Calculated properties

Au2AgZn4 (R-3m) / MACE-MPA-0 (machine-learned potential) / shear modulus (VRH average): 16.05 GPa / E_Hill: 45.27 GPa / single-crystal elastic constant C11: 123.5 GPa / single-crystal elastic constant C12: 81.73 GPa / single-crystal elastic constant C13: 58.67 GPa / single-crystal elastic constant C33: 115.5 GPa
GeS2 (Fdd2), silicon at the germanium position (Si_Ge) (site 1 of 2), site fraction 1/12 / DFT (LDA) (remark: doubtful: it includes the strain energy of another functional's geometry) / substitutional energy: -1.00 eV
TaNb5C3 (R3), neutral antisite niobium on the tantalum sublattice (Nb_Ta), 36 atoms/cell / DFT (r2SCAN) (remark: doubtful: the average over energy may be far from the value at the Fermi level itself, and can even change the other way) / mean density of states in a window of roughly ±0.4 eV centred on EF: 0.380 states/eV per atom
MgZr6Bi2 (P31m), neutral antisite magnesium on the zirconium sublattice (Mg_Zr) (12-fold site), 27 atoms/cell / hybrid DFT (HSE06) / mean density of states in a window of roughly ±0.4 eV centred on EF: 0.539 states/eV per atom
SrNiCuSi (P-6m2), neutral copper interstitial (Cu_i), 32 atoms/cell / DFT-PBEsol / mean density of states in a window of roughly ±0.4 eV centred on EF: 0.488 states/eV per atom
K2MnCl4Br2 (I4/mmm) / DFT-PBEsol / magnetization M: 0.33 μ_B/atom
Ta2TiFe3As3 (Amm2) / PBEsol+DMFT / largest long-lived d-shell local moment in the paramagnetic state: 0.548 μB / max. instantaneous d moment: 1.800 μB / mass enhancement m*/m: 1.705
Sr2Ag2Ge(010) surface (C2/c), 6.0 Å thick / rev-vdW-DF2 / mean density of states in a window of roughly ±0.2 eV centred on EF: 0.698 states/eV per atom
NbPdCu4 (F-43m), molybdenum at the niobium position (Mo_Nb), site fraction 1/4 / SOGGA / mean density of states in a window of roughly ±0.4 eV centred on EF: 0.597 states/eV per atom
InCr4NiSe8 (F-43m), neutral Cr vacancy, 28-atom cell / DFT-PBEsol (remark: doubtful) / mean density of states in a window of roughly ±0.4 eV centred on EF: 0.453 states/eV per atom / spin polarisation of the electronic states near the Fermi level: 57.13 % / total spin moment ms of the cell: 16.18 μB / largest single-site spin moment (m_max): 2.814 μB
Hg3PbTe4 (Pm-3m) / DFT-PBEsol / ΘD (elastic): 146.5 K
TaMoSe4, neutral antisite molybdenum on the tantalum sublattice (Mo_Ta) in a sheet, 36 atoms/cell / r²SCAN+SOC / mean density of states in a window of roughly ±0.4 eV centred on EF: 0.441 states/eV per atom